HSE06+SOC run on BiInSe3 (Cmc21), holes finished: Seebeck coefficient at 600 K (doping 1e+18 per cm³) = 631 μV/K, Seebeck coefficient at 600 K (doping 1e+19 per cm³) = 435 μV/K, Seebeck coefficient at 600 K (doping 1e+20 per cm³) = 253 μV/K, Seebeck coefficient at 600 K (doping 1e+21 per cm³) = 97 μV/K
r2SCAN+SOC run on BiCd₂O₂(AsO₄) (#36), holes (remark: The holes are so heavy that they may hop rather than move in bands, which the calculation assumes) finished: Seebeck coefficient at 600 K (doping 1e+18 per cm³) = 830 μV/K, Seebeck coefficient at 600 K (doping 1e+19 per cm³) = 632 μV/K, Seebeck coefficient at 600 K (doping 1e+20 per cm³) = 433 μV/K, Seebeck coefficient at 600 K (doping 1e+21 per cm³) = 233 μV/K
HSE06+SOC run on Ga2Te3 (Cc), holes finished: Seebeck coefficient at 600 K (doping 1e+18 per cm³) = 498 μV/K, Seebeck coefficient at 600 K (doping 1e+19 per cm³) = 305 μV/K, Seebeck coefficient at 600 K (doping 1e+20 per cm³) = 148 μV/K, Seebeck coefficient at 600 K (doping 1e+21 per cm³) = 59 μV/K
r2SCAN+SOC run on NASICON-type AgSn₂(PO₄)₃, free carriers (electrons) finished: Seebeck coefficient at 600 K (doping 1e+18 per cm³) = -471 μV/K, Seebeck coefficient at 600 K (doping 1e+19 per cm³) = -276 μV/K, Seebeck coefficient at 600 K (doping 1e+20 per cm³) = -108 μV/K
r2SCAN+SOC run on PbFCl-type PrOCl (P4/nmm), holes finished: Seebeck coefficient at 600 K (doping 1e+18 per cm³) = 847 μV/K, Seebeck coefficient at 600 K (doping 1e+19 per cm³) = 649 μV/K, Seebeck coefficient at 600 K (doping 1e+20 per cm³) = 450 μV/K, Seebeck coefficient at 600 K (doping 1e+21 per cm³) = 252 μV/K
r2SCAN+SOC run on Mg₂Ga₂Se₅ (#164), free carriers (electrons) (remark: The undoped crystal's own electrons and holes change the coefficient by 10 μV/K or more up to 10¹⁸ per cm³ at 900 K, and the second set's often at heavier doping and lower temperature too. Those values hang on the gap, and on giving electrons and holes the same relaxation time. r2SCAN usually makes a gap too narrow. HSE06 gives these bands a gap of 1.24 eV) finished: Seebeck coefficient at 600 K (doping 1e+18 per cm³) = -356 μV/K, Seebeck coefficient at 600 K (doping 1e+19 per cm³) = -174 μV/K, Seebeck coefficient at 600 K (doping 1e+20 per cm³) = -54 μV/K
r2SCAN+SOC run on ErSeI (#59), holes finished: Seebeck coefficient at 600 K (doping 1e+18 per cm³) = 599 μV/K, Seebeck coefficient at 600 K (doping 1e+19 per cm³) = 405 μV/K, Seebeck coefficient at 600 K (doping 1e+20 per cm³) = 234 μV/K, Seebeck coefficient at 600 K (doping 1e+21 per cm³) = 99 μV/K
HSE06+SOC run on Ba₂SnSbP (#11), holes finished: Seebeck coefficient at 600 K (doping 1e+18 per cm³) = -115 μV/K, Seebeck coefficient at 600 K (doping 1e+19 per cm³) = 150 μV/K, Seebeck coefficient at 600 K (doping 1e+20 per cm³) = 193 μV/K, Seebeck coefficient at 600 K (doping 1e+21 per cm³) = 33 μV/K
r2SCAN+SOC run on AgCd₂GaS₄ (#31), free carriers (electrons) finished: Seebeck coefficient at 600 K (doping 1e+18 per cm³) = -360 μV/K, Seebeck coefficient at 600 K (doping 1e+19 per cm³) = -176 μV/K, Seebeck coefficient at 600 K (doping 1e+20 per cm³) = -56 μV/K
HSE06 run on monoclinic NdNbO₄, holes finished: Seebeck coefficient at 600 K (doping 1e+18 per cm³) = 754 μV/K, Seebeck coefficient at 600 K (doping 1e+19 per cm³) = 556 μV/K, Seebeck coefficient at 600 K (doping 1e+20 per cm³) = 360 μV/K, Seebeck coefficient at 600 K (doping 1e+21 per cm³) = 177 μV/K
r2SCAN+SOC run on BaAl(BO₃)F₂ (#190), holes (remark: The holes are so heavy that they may hop rather than move in bands, which the calculation assumes) finished: Seebeck coefficient at 600 K (doping 1e+18 per cm³) = 846 μV/K, Seebeck coefficient at 600 K (doping 1e+19 per cm³) = 647 μV/K, Seebeck coefficient at 600 K (doping 1e+20 per cm³) = 448 μV/K, Seebeck coefficient at 600 K (doping 1e+21 per cm³) = 248 μV/K
r2SCAN+SOC run on G-La2Si2O7 (P21/c), electrons (remark: The electrons are so heavy that they may hop rather than move in bands, which the calculation assumes) finished: Seebeck coefficient at 600 K (doping 1e+18 per cm³) = -828 μV/K, Seebeck coefficient at 600 K (doping 1e+19 per cm³) = -630 μV/K, Seebeck coefficient at 600 K (doping 1e+20 per cm³) = -431 μV/K, Seebeck coefficient at 600 K (doping 1e+21 per cm³) = -233 μV/K
HSE06+SOC run on CdSO4 (Cmcm), holes finished: Seebeck coefficient at 600 K (doping 1e+18 per cm³) = 721 μV/K, Seebeck coefficient at 600 K (doping 1e+19 per cm³) = 523 μV/K, Seebeck coefficient at 600 K (doping 1e+20 per cm³) = 331 μV/K, Seebeck coefficient at 600 K (doping 1e+21 per cm³) = 164 μV/K
r2SCAN+SOC run on CaIn₂S₄ (#66), free carriers (electrons) finished: Seebeck coefficient at 600 K (doping 1e+18 per cm³) = -647 μV/K, Seebeck coefficient at 600 K (doping 1e+19 per cm³) = -450 μV/K, Seebeck coefficient at 600 K (doping 1e+20 per cm³) = -258 μV/K, Seebeck coefficient at 600 K (doping 1e+21 per cm³) = -84 μV/K
HSE06+SOC run on Y₃GaO₆ (#36), holes finished: Seebeck coefficient at 600 K (doping 1e+18 per cm³) = 724 μV/K, Seebeck coefficient at 600 K (doping 1e+19 per cm³) = 525 μV/K, Seebeck coefficient at 600 K (doping 1e+20 per cm³) = 327 μV/K, Seebeck coefficient at 600 K (doping 1e+21 per cm³) = 132 μV/K
r2SCAN+SOC run on CaAl2Si2-type BaMg₂As₂, free carriers (electrons) finished: Seebeck coefficient at 600 K (doping 1e+18 per cm³) = -618 μV/K, Seebeck coefficient at 600 K (doping 1e+19 per cm³) = -420 μV/K, Seebeck coefficient at 600 K (doping 1e+20 per cm³) = -229 μV/K, Seebeck coefficient at 600 K (doping 1e+21 per cm³) = -78 μV/K